Dy1 Se2 Tl1 (R-3m, No. 166), native Dy interstitial | r2SCAN+rVV10 with HSE06 band edges | E_ZPL (electron capture, initial charge +2) 1.17 eV | relaxation energy for electron capture in charge state +2 0.40 eV | average phonon energy for electron capture in charge state +2 8 meV | lower-bound Huang-Rhys factor for capture of an electron by the defect with charge +2 52.2 | classical ΔE_b for nonradiative electron capture at charge +2 0.37 eV | luminescence peak if a centre of charge +2 captures an electron radiatively 0.77 eV
tetragonal AgGaS2, F on the S site, under the most favorable growth conditions for the defect | r2SCAN with HSE06 band edges | defect formation energy ΔH_D,q (q = +1, E_F = E_V) 0.05 eV | defect formation energy ΔH_D,q (q = -1, E_F = E_V) 3.34 eV
Tb1.5Bi0.5S3 (Pnma, No. 62), random solid solution | r2SCAN+rVV10 | enthalpy of formation -1.9 eV/atom
Li5 Nb1 O5 (001) (C2/m, No. 12), terminated by a half layer of Li, with Li and O beneath | r²SCAN | surface relaxation Δz of the outer Li atoms (relative to the slab center, outward positive) -0.23 Å
Cu7 La1 O12 (211) (Im-3, No. 204), O-terminated, with LaCu3 beneath, from the bulk band edges | r²SCAN | ionisation energy 4.8 eV
PdAsSe (P213), (210) surface, ending in As over 2 Pd and, on the other side, ending in As over As | r²SCAN | mean surface energy γ 0.73 J/m2 | directionally averaged mean tensile surface stress f 1.1 N/m
double perovskite NaLa2IrO6 (010), O-terminated, with O and La beneath, from the bulk band edges | HSE | ionisation energy 5.7 eV
Ge-I, complex formed by substitutional Si and substitutional P | HSE (remark: shallow levels aren't counted) | stable charge state for all Fermi levels in the gap 1 e
Hf1 O8 Ti3 (10-2) (P-1, No. 2), HfTiO6-terminated, with 2 Ti beneath | r²SCAN | occupied surface-state energy referenced to the valence band top 0.14 eV | direction-averaged surface stress (tensile positive) 0.3 N/m
Ba1 O7 Pr2 Sc2 (P4_2/mnm, No. 136), N on the O site, Wyckoff position 8j (0.31, 0.31, 0.29) | HSE (remark: further charges may be stable; 4f levels left out) | (0/-1) defect level above the top of the valence band 2.12 eV | (0/-1) defect level below the bottom of the conduction band 3.06 eV
LaTiAsO2 (Cmcm), (100) surface, ending in LaTiAsO2 over LaTiAsO2 | r²SCAN | surface relaxation Δz of the outer La atoms (relative to the slab center, outward positive) -0.08 Å | surface relaxation Δz of the outer Ti atoms (relative to the slab center, outward positive) -0.43 Å | surface relaxation Δz of the outer As atoms (relative to the slab center, outward positive) 0.09 Å | surface relaxation Δz of the outer O atoms (relative to the slab center, outward positive) 0.23 Å
Sr2NiUO6 (P21/c), (10-1) surface, ending in half a plane of O over half a plane of O and O | r2SCAN+U | computed band gap at the surface 1.74 eV